Computed values

PBEsol + Boltzmann transport with a constant mean free path gives NiCuSb2 (space group P-3m1) (r2SCAN structure) (remark: not checked against measurements) a transverse ordinary magnetoresistance Δρ/ρ$_0$ (three-axis mean, B × mean free path = 100 T·nm) of 1.1 %, a transverse ordinary magnetoresistance Δρ/ρ$_0$ (three-axis mean, B × mean free path = 1000 T·nm) of 34 %, a longitudinal Lorentz-force magnetoresistance Δρ/ρ$_0$ (three-axis mean, B × mean free path = 100 T nm) of 0.69 % and a longitudinal Lorentz-force magnetoresistance Δρ/ρ$_0$ (three-axis mean, B × mean free path = 1000 T nm) of 19 %.
HSE06 + Boltzmann transport with a constant mean free path predicts that ZnLi$_2$Ge (space group P6$_3$/mmc) (structure optimized with r2SCAN) (remark: not checked against measurements) has a transverse ordinary magnetoresistance Δρ/ρ$_0$ (three-axis mean, B × mean free path = 100 T·nm) of 3.0 %, a transverse ordinary magnetoresistance Δρ/ρ$_0$ (three-axis mean, B × mean free path = 1000 T·nm) of 68 %, a longitudinal Lorentz-force magnetoresistance Δρ/ρ$_0$ (three-axis mean, B × mean free path = 100 T nm) of 0.22 % and a longitudinal Lorentz-force magnetoresistance Δρ/ρ$_0$ (three-axis mean, B × mean free path = 1000 T nm) of 3.4 %.
LAK + Boltzmann transport with a constant mean free path predicts that V$_2$CAs MAX phase (structure optimized with r2SCAN) (remark: not checked against measurements) has a transverse ordinary magnetoresistance Δρ/ρ$_0$ (three-axis mean, B × mean free path = 100 T·nm) of 0.69 %, a transverse ordinary magnetoresistance Δρ/ρ$_0$ (three-axis mean, B × mean free path = 1000 T·nm) of 24 %, a longitudinal Lorentz-force magnetoresistance Δρ/ρ$_0$ (three-axis mean, B × mean free path = 100 T nm) of 0.31 % and a longitudinal Lorentz-force magnetoresistance Δρ/ρ$_0$ (three-axis mean, B × mean free path = 1000 T nm) of 11 %.
r2SCAN + Boltzmann transport with a constant mean free path gives Pb$_3$Zr$_5$Te (space group P6$_3$/mcm) (structure optimized with r2SCAN) (remark: not checked against measurements) a transverse ordinary magnetoresistance Δρ/ρ$_0$ (three-axis mean, B × mean free path = 100 T·nm) of 3.6 %, a transverse ordinary magnetoresistance Δρ/ρ$_0$ (three-axis mean, B × mean free path = 1000 T·nm) of 130 %, a longitudinal Lorentz-force magnetoresistance Δρ/ρ$_0$ (three-axis mean, B × mean free path = 100 T nm) of 1.5 % and a longitudinal Lorentz-force magnetoresistance Δρ/ρ$_0$ (three-axis mean, B × mean free path = 1000 T nm) of 38 %.
r2SCAN with spin–orbit coupling + Boltzmann transport with a constant mean free path gives NiLaSb (space group P6$_3$/mmc) (structure optimized with r2SCAN) (remark: not checked against measurements) a transverse ordinary magnetoresistance Δρ/ρ$_0$ (three-axis mean, B × mean free path = 100 T·nm) of 2.1 %, a transverse ordinary magnetoresistance Δρ/ρ$_0$ (three-axis mean, B × mean free path = 1000 T·nm) of 51 %, a longitudinal Lorentz-force magnetoresistance Δρ/ρ$_0$ (three-axis mean, B × mean free path = 100 T nm) of 0.056 % and a longitudinal Lorentz-force magnetoresistance Δρ/ρ$_0$ (three-axis mean, B × mean free path = 1000 T nm) of 0.91 %.
LAK + Boltzmann transport with a constant mean free path gives maslovite (PtBiTe) (structure optimized with r2SCAN) (remark: not checked against measurements; without dispersion, so weakly bound layers or chains may lie too far apart) a transverse ordinary magnetoresistance Δρ/ρ$_0$ (three-axis mean, B × mean free path = 100 T·nm) of 1.3 %, a transverse ordinary magnetoresistance Δρ/ρ$_0$ (three-axis mean, B × mean free path = 1000 T·nm) of 45 %, a longitudinal Lorentz-force magnetoresistance Δρ/ρ$_0$ (three-axis mean, B × mean free path = 100 T nm) of 0.74 % and a longitudinal Lorentz-force magnetoresistance Δρ/ρ$_0$ (three-axis mean, B × mean free path = 1000 T nm) of 28 %.
LAK + Boltzmann transport with a constant mean free path predicts that La3ZrSb5 (space group P63/mcm) (r2SCAN structure) (remark: not checked against measurements; without dispersion, so weakly bound layers or chains may lie too far apart) has a transverse ordinary magnetoresistance Δρ/ρ$_0$ (three-axis mean, B × mean free path = 100 T·nm) of 3.9 %, a transverse ordinary magnetoresistance Δρ/ρ$_0$ (three-axis mean, B × mean free path = 1000 T·nm) of 61 %, a longitudinal Lorentz-force magnetoresistance Δρ/ρ$_0$ (three-axis mean, B × mean free path = 100 T nm) of 2.6 % and a longitudinal Lorentz-force magnetoresistance Δρ/ρ$_0$ (three-axis mean, B × mean free path = 1000 T nm) of 32 %.
r2SCAN with spin–orbit coupling + Boltzmann transport with a constant mean free path predicts that YZn3 (space group Pnma) (r2SCAN structure, axes b < a < c) (remark: not checked against measurements) has a transverse ordinary magnetoresistance Δρ/ρ$_0$ (three-axis mean, B × mean free path = 100 T·nm) of 4.3 %, a transverse ordinary magnetoresistance Δρ/ρ$_0$ (three-axis mean, B × mean free path = 1000 T·nm) of 75 %, a longitudinal Lorentz-force magnetoresistance Δρ/ρ$_0$ (three-axis mean, B × mean free path = 100 T nm) of 0.73 % and a longitudinal Lorentz-force magnetoresistance Δρ/ρ$_0$ (three-axis mean, B × mean free path = 1000 T nm) of 9.7 %.